Calculated properties

1. Ca3Ga2Ge2(010) (Immm), 6.7 Å thick film: GGA-PBEsol surface formation energy 1.04 J m-2
2. Fe2CoNi3(100) (Cmmm), 5.2 Å thick film: r2SCAN+rVV10 (remark: doubtful: it includes the strain energy of another functional's geometry) surface formation energy 2.90 J m-2
3. Sc4Ru3Si(110) (P4/mmm), 6.9 Å thick film: SG4 (remark: doubtful: it includes the strain energy of another functional's geometry) surface formation energy 2.06 J m-2
4. Hf4Se(100) (I-42d), 8.2 Å thick film: MACE-MPA-0 (machine-learned potential) surface formation energy 1.17 J m-2
5. RhCoNiAl3 (P4mm), (110) surface, 8.2 Å film: BEEF-vdW (remark: doubtful: it includes the strain energy of another functional's geometry) surface formation energy 1.83 J m-2
6. Ge9C (Cm), (010) surface, 5.8 Å film: HSE03 (remark: doubtful: it includes the strain energy of another functional's geometry) surface formation energy 1.00 J m-2
7. Pd5Ni (P4/mmm), (110) surface, 7.7 Å film: PET-OMat-S (machine-learned potential) surface formation energy 1.57 J m-2
8. Mg4AgIn5(110) (P4/mmm), 4.5 Å thick film: PET-MAD-S 1.6 (machine-learned potential) surface formation energy 0.64 J m-2
9. SrSn4(110) (Cmcm), 13.7 Å thick film: r²SCAN surface formation energy 0.47 J m-2
10. Ti5Ge(010) (Cmmm), 6.4 Å thick film: GGA-PBEsol surface formation energy 2.11 J m-2
11. Sc2Ti2Ge2N(100) (I4/mmm), 6.0 Å thick film: GGA-PBEsol surface formation energy 1.82 J m-2
12. Ag4In(10-11) (R-3m), 5.1 Å thick film: GGA-PBEsol surface formation energy 0.83 J m-2
13. KInGe2O6(001) (C2/c), 10.9 Å thick film: GGA-PBEsol surface formation energy 0.92 J m-2
14. ZrAgAl(100) (I4mm), 10.6 Å thick film: r²SCAN surface formation energy 1.82 J m-2
15. Ni8In(100) (I4/mmm), 7.6 Å thick film: PET-OMat-S (machine-learned potential) surface formation energy 2.19 J m-2
16. MnAgAl2(110) (P4/mmm), 5.9 Å thick film: PET-OMat-S (machine-learned potential) surface formation energy 1.34 J m-2
17. ScCuSSe(100) (C2/m), 12.4 Å thick film: PET-OMat-S (machine-learned potential) surface formation energy 0.29 J m-2
18. Au2Cu8Si(100) (C2/m), 19.0 Å thick film: HSE (remark: doubtful: it includes the strain energy of another functional's geometry) surface formation energy 1.31 J m-2
19. Sc4WRu5 (P4/mmm), (110) surface, 4.4 Å film: HSE (remark: doubtful: it includes the strain energy of another functional's geometry) surface formation energy 2.19 J m-2
20. Sc2InN3 (Pmmn), (100) surface, 9.6 Å film: GGA-PBEsol surface formation energy 2.37 J m-2
21. RaRhF6(11-20) (R-3m), 11.4 Å thick film: GGA-PBEsol surface formation energy 0.20 J m-2
22. MnCo4Al5(110) (P4/mmm), 8.0 Å thick film: optPBE-vdW (remark: doubtful: it includes the strain energy of another functional's geometry) surface formation energy 2.12 J m-2
23. Rb2TeO2F4(101) (I4/m), 5.1 Å thick film: SevenNet-l3i5 (machine-learned potential) (remark: doubtful) surface formation energy 0.11 J m-2
24. RhNiP (P4/nmm), (100) surface, 5.2 Å film: r²SCAN surface formation energy 1.91 J m-2